DFT results

| formula | space group | case | theory | remark | result |
|---|---|---|---|---|---|
| Al2 Ga1 N2 P1 | P21 | +1% uniaxial strain parallel to [100] | PBE | - | largest P–ligand distance in the first coordination shell 2.367 Å; average Poisson strain -0.262 % |
| ordered Ga0.25Al0.75P0.5As0.5 | Pm | +0.8% uniaxial strain parallel to [001] | PBEsol | - | largest P–ligand distance in the first coordination shell 2.397 Å; average Poisson strain -0.201 % |
| ordered GaP0.25As0.5Sb0.25 | Pm | under biaxial strain of -1% in the (100) plane | PBEsol | - | largest P–ligand distance in the first coordination shell 2.435 Å; strain perpendicular to the (100) plane 0.494 % |
| ordered Ga0.5Al0.5P | Pmc21 | -1.2% uniaxial strain parallel to [001] | PBEsol | - | largest P–ligand distance in the first coordination shell 2.362 Å; average Poisson strain 0.240 % |
| As3 Ga2 In4 P3 | Cm | +2% uniaxial strain parallel to [001] | r2SCAN | - | largest P–ligand distance in the first coordination shell 2.595 Å; average Poisson strain -0.657 % |
| ordered GaP0.25As0.75 | Amm2 | under biaxial strain of -1.5% in the (001) plane | r2SCAN | - | largest P–ligand distance in the first coordination shell 2.386 Å; strain perpendicular to the (001) plane 1.261 % |
| ordered Cd2P3I0.5Cl0.5 | C2 | under biaxial strain of -1.6% in the (010) plane | r2SCAN | - | largest P–ligand distance in the first coordination shell 2.189 Å; strain perpendicular to the (010) plane 1.443 % |
| Br1 Mn2 P1 | Cm | +1% uniaxial strain parallel to [100] | PBE | - | largest P–ligand distance in the first coordination shell 2.477 Å; average Poisson strain -0.257 % |
| ordered Ta0.5Nb0.5P | Imm2 | under biaxial strain of -0.8% in the (001) plane | PBE | - | largest P–ligand distance in the first coordination shell 2.534 Å; strain perpendicular to the (001) plane 0.780 % |
| Al1 Ga1 In1 P3 | Cm | under biaxial strain of -1.6% in the (100) plane | r2SCAN | - | largest P–ligand distance in the first coordination shell 2.545 Å; strain perpendicular to the (100) plane 1.012 % |
| ordered In0.5Ga0.5P0.5Sb0.5 | Pmm2 | under biaxial strain of +1% in the (001) plane | PBEsol | - | largest P–ligand distance in the first coordination shell 2.578 Å; strain perpendicular to the (001) plane -0.992 % |
| Cs4 F1 P1 | Pmn21 | under biaxial strain of +4.5% in the (001) plane | PBEsol | - | largest P–ligand distance in the first coordination shell 3.766 Å; strain perpendicular to the (001) plane -2.997 % |
| In1 K1 P2 S7 | C2 | under biaxial strain of +1.5% in the (010) plane | r2SCAN | - | largest P–ligand distance in the first coordination shell 2.159 Å; strain perpendicular to the (010) plane -0.659 % |
| AlSbP2Br2 | P2/m | at 4 GPa | PBEsol | - | largest P–ligand distance in the first coordination shell 2.115 Å; relative volume variation -8.012 % |
| Ga2NP | Cm | +1.5% uniaxial strain along [001] | PBEsol | - | largest P–ligand distance in the first coordination shell 2.369 Å; average Poisson strain -0.370 % |
| ordered In0.5Ga0.5P | Cm | -0.75% uniaxial strain parallel to [100] | PBE | - | largest P–ligand distance in the first coordination shell 2.566 Å; average Poisson strain 0.193 % |
| LiFePO4 | Pnma | -2% biaxial strain in the (001) plane | PBEsol | not the ground state | largest P–ligand distance in the first coordination shell 1.566 Å; strain perpendicular to the (001) plane 1.388 % |
| maricite NaMnPO4 | - | - | r2SCAN | not the ground state | largest P–ligand distance in the first coordination shell 1.556 Å |
| P | Cmce | under biaxial strain of -0.5% in the (010) plane | PBE+D3(BJ) | - | largest P–ligand distance in the first coordination shell 2.254 Å; strain perpendicular to the (010) plane 0.033 % |
| B6 N5 P1 | Cm | under biaxial strain of +1.2% in the (001) plane | PBE | - | largest P–ligand distance in the first coordination shell 1.863 Å; strain perpendicular to the (001) plane -0.483 % |
| ordered AlP0.75As0.25 | Cm | under biaxial strain of +2.4% in the (001) plane | PBE | - | largest P–ligand distance in the first coordination shell 2.429 Å; strain perpendicular to the (001) plane -1.860 % |
| Ga6 N5 P1 | Cm | +3% uniaxial strain parallel to [010] | PBEsol | - | largest P–ligand distance in the first coordination shell 2.267 Å; average Poisson strain -0.733 % |
| orthorhombic ZrRuP | - | +0.5% uniaxial strain parallel to [001] | r2SCAN | - | largest P–ligand distance in the first coordination shell 2.763 Å; average Poisson strain -0.141 % |
| In1 O9 P3 | Cc | under biaxial strain of +1.6% in the (001) plane | PBE | - | largest P–ligand distance in the first coordination shell 1.614 Å; strain perpendicular to the (001) plane -1.087 % |
| B4N2AsP | P1 | - | PBEsol | - | largest P–ligand distance in the first coordination shell 2.001 Å |
| Al1 B2 N2 P1 | Cm | under biaxial strain of +0.5% in the (001) plane | r2SCAN+D3(BJ) | - | largest P–ligand distance in the first coordination shell 2.034 Å; strain perpendicular to the (001) plane -0.203 % |
| TaWMo2P4 | Amm2 | +2% biaxial strain in the (001) plane | r2SCAN | - | largest P–ligand distance in the first coordination shell 2.534 Å; strain perpendicular to the (001) plane -1.536 % |
| ordered GaP0.5Sb0.25As0.25 | Cm | under biaxial strain of +1.2% in the (001) plane | PBEsol | - | largest P–ligand distance in the first coordination shell 2.445 Å; strain perpendicular to the (001) plane -0.872 % |
| ordered InP0.875As0.125 | Cm | under biaxial strain of -2% in the (010) plane | r2SCAN | - | largest P–ligand distance in the first coordination shell 2.555 Å; strain perpendicular to the (010) plane 1.480 % |
| Al3PAs2 | Imm2 | -1% uniaxial strain along [010] | PBEsol | - | largest P–ligand distance in the first coordination shell 2.389 Å; average Poisson strain 0.260 % |
| BaFe2P2I2 | Immm | +1% uniaxial strain along [100] | PBEsol | - | largest P–ligand distance in the first coordination shell 2.091 Å; average Poisson strain -0.421 % |
| As2 I3 P5 | Cm | under an applied pressure of 8 GPa | PBE+D3(BJ) | - | largest P–ligand distance in the first coordination shell 2.440 Å; relative volume variation -21.26 % |